Computed values

ordered Sc$_{0.5}$In$_{0.5}$N (P4/mmm) by PBEsol -> maximum phonon frequency at Γ (simulation cell) 512.6 cm-1
RbLuS$_2$ (R-3m), neutral Rb self-interstitial, 28-site supercell by r2SCAN -> maximum displacement of a host atom from its unrelaxed position 0.631 Å